DFT results

Q: What does r²SCAN give for a free-standing (0001) nanofilm (thickness 1.3 nm) of tantalum nitride (TaN) in P6̄m2 (9 atomic layers, Ta-terminated on both sides, ordered O adlayer of 6.7 atoms/nm² on the top surface) (remark: not checked against measurements; for the clean film: magnetic here, unlike the bulk, perhaps spuriously; for the clean film: not relaxed again in its lowest spin state)?
A: The energy of adsorption per oxygen atom from 1/2 O₂, negative when bound, neglecting zero-point vibrations is -5.69 eV.